Calculated properties

[a switching path (energies and Berry phases in r2SCAN)] CaZn3O4 (Pmn21): ideal switching field = 10.8 MV/cm
[a switching path (energies and Berry phases in r2SCAN)] Ti2ScLiO6 (R3, no. 146): ideal switching field = 18.0 MV/cm